Computed values

Compound, Symmetry, Theory, Computed E_gap [eV]
AgAl2Te3Br, Cm, HSE06, 2.1
Cs3OCl, R-3, an optimally tuned hybrid with spin-orbit coupling, 3.3
BaCu2O2, I4_1/amd, HSE06, 2.6
AgInI2, I4/mcm, HSE06, 1.2